RPBE ΔSCF on r2SCAN+rVV10 geometries predicts that a surface W atom (bonded to 10 W, and to 2 C of the adsorbate; 0.1 Å above the adsorbate-free surface's top heavy atom; one of 3 alike) beside intact adsorbed thiophene on clean (110) surface of tungsten (surface coverage 0.88 nm⁻²) (remark: its lab check passed, but had no case like this; at best metastable, as a reacted form is lower) has a core-level W 4f7/2 binding energy (from the Fermi level, calibrated to one measured line) of 31.22 eV and a core-level W 4f7/2 binding-energy shift (relative to the substrate's own line) of -0.17 eV.